DFT results

We ran DFT (r2SCAN) on monoclinic Au4Cu3Mg2 (space group C2/m) and found that its calculated E_g (with SOC) is 0.00 eV.

We ran DFT (r2SCAN) on tetragonal Ga4Ir3La2Ru (space group P-4m2) and found that its calculated E_g (with SOC) is 0.00 eV.

When orthorhombic Cu5La2Pt (space group Cmcm) is calculated with DFT (r2SCAN), the calculated E_g (with SOC) is 0.00 eV.

We ran DFT (r2SCAN) on tetragonal NbRuTa2 (space group P4/mmm) and found that its calculated E_g (with SOC) is 0.00 eV.

When orthorhombic AuCGeSc4 (space group Cmcm) is calculated with DFT (r2SCAN), the calculated E_g (with SOC) is 0.00 eV.

When tetragonal Ag4S5Sb (space group I4/m) is calculated with DFT (r2SCAN), the calculated E_g (with SOC) is 0.00 eV.

We ran DFT (r2SCAN) on monoclinic PSe3U4 (space group P2/m) and found that its calculated E_g (with SOC) is 0.00 eV.

When tetragonal Al2Pd5U (space group I4/mmm) is calculated with DFT (r2SCAN), the calculated E_g (with SOC) is 0.00 eV.